Simulation summary

With r2SCAN, we obtain for the (100) surface of Si4CGe3 (I-42m) (13.1 Å film) a mean distance to the nearest neighbour of 2.125 Å, a distance between the film's outermost nuclei of 11.42 Å and a shortest distance between two atoms of 1.930 Å.
With HSE06, we obtain for the monoclinic ordered AlAs₀.₄Sb₀.₆ (010) surface (Cm) (film thickness 6.3 Å) a mean distance to the nearest neighbour of 2.529 Å, a distance between the film's outermost nuclei of 4.870 Å and a shortest distance between two atoms of 2.426 Å.
Calculations on the cubic ErAg₂In (110) surface (Fm3̄m) (film thickness 9.7 Å) with PBEsol yield a mean distance to the nearest neighbour of 2.923 Å, a distance between the film's outermost nuclei of 7.890 Å and a shortest distance between two atoms of 2.892 Å.
With r2SCAN, we obtain for the (100) surface of Ca3PdZn8 (C2/m) (8.7 Å film) a mean distance to the nearest neighbour of 2.704 Å, a distance between the film's outermost nuclei of 7.464 Å and a shortest distance between two atoms of 2.476 Å.